formula & symmetry & system & functional & remark & result \\
\hline
In3Se2 & R-3m, rhombohedral & - & HSE06 hybrid DFT & - & density of states within about 0.2 eV of the Fermi energy 0.204 states/eV per atom \\
Ni2SnSb & P-6m2 & - & GGA-PBEsol & - & wavenumber of the lowest-lying optical phonon at the Brillouin zone centre (negative if imaginary) 140.5 cm-1; 589 nm reflectivity 54.09 %; index of refraction n for 589 nm light 2.626; optical extinction coefficient at a wavelength of 589 nm 3.119; index of refraction n for 193 nm light 1.189; optical extinction coefficient at a wavelength of 193 nm 2.160 \\
half-Heusler GeIrNb & F-43m, cubic & - & HSE06 hybrid DFT & - & E_f -0.8 eV/atom \\
ClCs3F5Rh & Cm, monoclinic & same cell size and shape as Rb3RhClF5 & mTASK & - & calculated smallest direct gap 2.896 eV \\
Sb3Te3O & P63/m & - & HSE06 hybrid DFT & doubtful: it includes the strain energy of another functional's geometry & E_f -0.3 eV/atom \\
Se4TaTe2Ti2 & P3m1, trigonal & under biaxial strain of +2% in the (0001) plane & r²SCAN+D3(BJ) & doubtful: the average over energy may be far from the value at the Fermi level itself, and can even change the other way & density of states within about 0.2 eV of the Fermi energy 0.752 states/eV per atom \\
MoRu4Ti5 & P4/mmm, tetragonal & - & GGA-PBEsol & - & density of states within about 0.2 eV of the Fermi energy 0.545 states/eV per atom; Hill-averaged shear modulus GH 97.29 GPa; E_Hill 254.8 GPa; elastic constant C11 392.6 GPa; elastic constant C12 154.2 GPa; elastic constant C13 128.4 GPa \\
CuSbSr & P63/mmc, hexagonal & same cell size and shape as CaCuSb & GGA-PBEsol & - & density of states within about 0.2 eV of the Fermi energy 0.086 states/eV per atom \\
F6NbPb & Fm-3m, cubic & - & GGA-PBEsol & - & Hill-averaged shear modulus GH 13.64 GPa; E_Hill 37.64 GPa; elastic constant C11 125.8 GPa; elastic constant C12 15.61 GPa; elastic constant C44 2.36 GPa; ν_VRH 0.380 \\
La2O6W & Pmn21, orthorhombic & - & r2SCAN meta-GGA & - & static dielectric constant κ 22 \\
C6Cl4O2 & P21/c, monoclinic & under biaxial strain of -1.5% in the (001) plane & HSE06+D3 & - & calculated energy band gap 2.5 eV \\
BrPdS & C2/m, monoclinic & - & TASK & - & calculated smallest direct gap 1.151 eV \\
As3AuO8 & C2/m, monoclinic & - & GGA-PBEsol & - & effective mass of electrons 0.66 m_e \\
AlGa3NSb3 & R3m, rhombohedral & - & MVS & - & density of states within about 0.2 eV of the Fermi energy 0.098 states/eV per atom \\
FeNTi & P4/nmm, tetragonal & - & HSE06 hybrid DFT & - & elastic constant C13 120.8 GPa; elastic constant C33 330.8 GPa; elastic constant C44 129.2 GPa; largest atomic spin magnetic moment 3.060 Bohr magnetons; ν_VRH 0.240; vL (polycrystal) 8.012 km s⁻¹ \\
C2Hf3N2Ta & R-3m, rhombohedral & - & PET-OMat-S (machine-learned potential) & - & cell volume per atom 12 Å³ per atom \\
ScNiO3 & R3c & - & r2SCAN meta-GGA & - & vt (polycrystal) 3.789 km s⁻¹; elastic Debye temperature θD 584.2 K \\
Lu6O12Te & R-3, rhombohedral & - & HSE06 hybrid DFT & - & crystallographic density Dx 9.181 g/cm^3; ⟨dNN⟩ 2.073 Å; cell parameter a 9.665 Å; unit-cell parameter c 9.185 Å; mean distance d_avg of the 6 nearest atoms from the Te site 1.932 Å \\
Ni4Ta3 & I4/mmm, tetragonal & under biaxial strain of +0.8% in the (110) plane & EAM (force field) & doubtful: it relaxed to a cell whose proportions differ from the given one's by over 8% & cell volume per atom 14 Å³ per atom \\
B4CoFeNi2 & Pm, monoclinic & - & r2SCAN meta-GGA & - & E_f -0.3 eV/atom \\
C13H9BrN2O2Se & P21/c, monoclinic & - & rVV10 & - & wavenumber of the lowest-lying optical phonon at the Brillouin zone centre (negative if imaginary) 15.26 cm-1 \\
S6Se4Sn3V2 & P3m1, trigonal & uniaxially strained by +1% along [11-20] & rev-vdW-DF2 & - & cell volume per atom 22 Å³ per atom \\
Bi2Eu2OYb2 & I4/mmm, tetragonal & - & MACE-MPA-0 (machine-learned potential) & - & cell volume per atom 28 Å³ per atom \\
alpha-OPb & P4/nmm, tetragonal & under +6.75% shear between [100] and [001] & r²SCAN+rVV10 & - & strain energy Es 6.029 meV atom⁻¹; shear stress 1.436 GPa \\